DFT results

Q: What does r2SCAN+U give for Mg3MnO4 (Pmmm) (at 300 K)?
A: The 50% thermal conductivity accumulation frequency at 100 nm grain size is 166 cm-1 and the 90% thermal conductivity accumulation frequency at 100 nm grain size is 376 cm-1.

Task: estimate the r2SCAN result for Li2BeSiO4 (C2221, #20) (at 300 kelvin).
Answer: 50% thermal conductivity accumulation frequency at 100 nm grain size 118 cm-1 and 90% thermal conductivity accumulation frequency at 100 nm grain size 322 cm-1

Q: What does r2SCAN give for Ba2PdZrO6 (Fm-3m, #225) (at 300 kelvin)?
A: The 50% thermal conductivity accumulation frequency at 100 nm grain size is 122 cm-1 and the 90% thermal conductivity accumulation frequency at 100 nm grain size is 307 cm-1.

Q: What does r2SCAN give for β-Ca3N2 (at 300 kelvin)?
A: The 50% thermal conductivity accumulation frequency at 100 nm grain size is 106 cm-1 and the 90% thermal conductivity accumulation frequency at 100 nm grain size is 259 cm-1.

Q: What does r2SCAN give for RbHoO2 (R-3m, #166) (at 600 kelvin)?
A: The 50% thermal conductivity accumulation frequency at 100 nm grain size is 91 cm-1 and the 90% thermal conductivity accumulation frequency at 100 nm grain size is 177 cm-1.

Task: estimate the r2SCAN result for Zr2FePdSb2 (I-42d) (at 600 K).
Answer: 50% thermal conductivity accumulation frequency at 100 nm grain size 78 cm-1 and 90% thermal conductivity accumulation frequency at 100 nm grain size 166 cm-1

Task: estimate the r2SCAN result for SrCa2WO6 (R3, #146) (at 300 kelvin).
Answer: 50% thermal conductivity accumulation frequency at 100 nm grain size 63 cm-1 and 90% thermal conductivity accumulation frequency at 100 nm grain size 158 cm-1

Task: estimate the r2SCAN+U result for SrNi(SO4)2 (R-3, #148) (at 600 kelvin).
Answer: 50% thermal conductivity accumulation frequency at 100 nm grain size 75 cm-1 and 90% thermal conductivity accumulation frequency at 100 nm grain size 232 cm-1